{"formula": "rhombohedral HfZr3S8", "sg": "No. 166", "xc": "DFT-PBEsol", "theoretical density [g cm⁻³]": 5.339, "mean nearest-neighbour (NN) spacing [Å]": 2.533, "unit-cell edge length a [Å]": 4.693, "c lattice constant [Å]": 34.66, "average S-site bond length (4 nearest neighbors) [Å]": 2.683}
{"formula": "CaIrO3-type Ga2O3", "xc": "DFT-PBEsol", "theoretical density [g cm⁻³]": 6.731, "mean nearest-neighbour (NN) spacing [Å]": 1.958, "unit-cell edge length a [Å]": 2.789, "lattice constant b [Å]": 9.275, "c lattice constant [Å]": 7.150, "shortest interatomic distance involving Ga [Å]": 1.946, "observed": "Ga2O3 (α (corundum type), R-3c): density 6.4762 g/cm³ (297 K, X-ray density)"}